First-principles data

MgPdAuZn, (110)-cut slab, approx. thickness 13 Å, Cu instead of the outermost Au by HSE06 hybrid DFT → density of states within about 0.2 eV of the Fermi level 0.331 states/eV per atom
tetragonal NiAu<sub>4</sub> (I4/m) by DFT (PBEsol) (remark: without LO-TO splitting) → top optical phonon 163 cm⁻¹
cubic Sc<sub>3</sub>AlO (Pm-3m), neutral boron interstitial (B<sub>i</sub>), supercell of 40 atoms by HSE06 hybrid DFT → density of states within about 0.4 eV of the Fermi level 0.506 states/eV per atom
monoclinic Ba<sub>4</sub>SbBr<sub>5</sub>(110) slab (C2/m), 14.2 Å slab by DFT-LDA (remark: doubtful: it includes the strain energy of another functional's geometry) → surface energy 0.4 J/m²
Pb3Sn3S2Se4 (P-3m1), (10-10) surface, 10.9 Å film by vdW-DF3-opt1 → calculated band gap 0.5 eV
Cd3S2Se (Fdd2), (010) surface, 18.8 Å film by r²SCAN+D3(BJ) → ionization potential 6.1 eV
SiSn (P63mc), (11-20) surface, 6.3 Å film, hydrogen-capped by r2SCAN meta-GGA → electron affinity 3.0 eV
trigonal Ga<sub>2</sub>AlSb<sub>3</sub> (P31m), tin-for-aluminum substitution (Sn<sub>Al</sub>), on 1 of 6 sublattice sites by PET-MAD-S 1.6 (machine-learned potential) → substitution energy 0.6 eV
tetragonal BaAuZn<sub>2</sub>Ge (I4mm), neutral barium vacancy (V<sub>Ba</sub>), 25-atom simulation cell, with respect to the elemental phases by r2SCAN meta-GGA → defect formation energy 3.4 eV
trigonal RuCoPbO<sub>6</sub>(11-20) slab (P312), 5.0 Å slab by HSE06 hybrid DFT → largest spin moment on one atom 2.063 μB
WPt2 (Immm), Si substituting for W, 1 in 9 by r2SCAN meta-GGA → substitution energy 0.6 eV
cubic potassium hexafluoronickelate (K<sub>2</sub>NiF<sub>6</sub>) (Fm-3m), (110) slab, 5.7 Å slab by HSE06 hybrid DFT → calculated band gap 4.8 eV
triclinic RbCN<sub>5</sub>O<sub>2</sub> (P1), sodium-for-rubidium substitution (Na<sub>Rb</sub>), on 1 of 4 sublattice sites by DFT (PBEsol) (remark: doubtful: it relaxed to a cell whose proportions differ from the given one's by over 8%) → substitution energy 0.7 eV
triclinic Ag<sub>3</sub>MnP<sub>2</sub>O<sub>8</sub> (P-1), neutral phosphorus vacancy (V<sub>P</sub>), supercell of 42 atoms by DFT (PBEsol) (remark: doubtful: the cell isn't fully relaxed) → net spin moment of the cell 7 μB, largest spin moment on one atom 2.735 μB
CdZn6O7 (C2) by HSE06 hybrid DFT → calculated widest gap near the Fermi level 2.096 eV, calculated gap between filled and empty levels 2.096 eV
tetragonal ZrRh<sub>5</sub>In<sub>4</sub> (P4/mmm) by PET-OMAD-S (machine-learned potential) (remark: without LO-TO splitting) → top optical phonon 220 cm⁻¹
tetragonal SrMnGe (P4/nmm) by r2SCAN meta-GGA → calculated band gap 0.0 eV
Y2CoAl4Ge2, (001) film, about 10 Å thick (on the ordered crystal's own axes), with La for the outermost Y by AM05 → density of states within about 0.2 eV of the Fermi level 0.596 states/eV per atom
triclinic Pt<sub>4</sub>Pd<sub>5</sub>In<sub>4</sub> (P-1), lead-for-indium substitution (Pb<sub>In</sub>) (site 2 of 2), on 1 of 8 sublattice sites by AM05 → density of states within about 0.4 eV of the Fermi level 0.465 states/eV per atom
orthorhombic SnSi<sub>11</sub> (C222), neutral tin on the silicon site (Sn<sub>Si</sub>) (site 2 of 5), Si-rich limit, 48-atom supercell by DFT-LDA (remark: doubtful: it includes the strain energy of another functional's geometry) → defect formation energy -0.3 eV
trigonal titanium disilicide (TiSi<sub>2</sub>) (P3<sub>2</sub>12), manganese-for-titanium substitution (Mn<sub>Ti</sub>), on 1 of 9 sublattice sites by DFT-LDA → density of states within about 0.4 eV of the Fermi level 0.397 states/eV per atom
orthorhombic Mn<sub>2</sub>V<sub>2</sub>Cr<sub>3</sub>Ru (Pmmm) by AM05 (remark: doubtful) → net moment 0.2 μB per atom
monoclinic LaFeGe<sub>2</sub> (P2<sub>1</sub>/m) by r2SCAN meta-GGA → volume 19 Å³ per atom
Rh2NiZn3 (P-3m1) by r2SCAN meta-GGA → lattice constant a 4.165 Å, lattice constant c 10.20 Å